Computed values

crystal, case, theory, remark, migration energy for exchange with a neighbouring Mo vacancy [eV]
Ti_Mo substitutional defect in amorphous MoN, site-averaged, PBEsol on r2SCAN geometries, not checked against measurements; a learned potential made the glass; sites were chosen for an easy hop of the host's atom, 1.02